LAK on r2SCAN geometries gives a Zn atom (with a share of the trapped electrons; neighbours O at 1.92, 2.08 and 2.19 Å; nearest metal Ga at 2.41 Å; 2.47 Å from the defect) at interstitial H (charge -1; as a hydroxyl; nearest metals Zn at 2.5 Å, Zn at 2.6 Å, In at 2.6 Å, In at 2.8 Å and Ga at 2.9 Å) in InGaZnO₄ in the amorphous phase (remark: such values missed their lab check; a learned potential made the glass; metals trap two of the electrons, and in HSE06 such forms are almost never as stable as charge +1; includes a lasting rearrangement of the glass) a ⁶⁷Zn quadrupolar coupling constant C_Q of -28.8 MHz and an electric field gradient asymmetry parameter of 0.43.